1. substitutional Cl on the Co sublattice at the Σ3 (112)[1-10] symmetric tilt boundary in fluorite CoSi2, 0.96 solute atoms per nm²: RPBE (remark: not checked against measurements) ΔE_seg, most stable site, referenced to the like site in bulk CoSi2 (negative for binding) -0.41 eV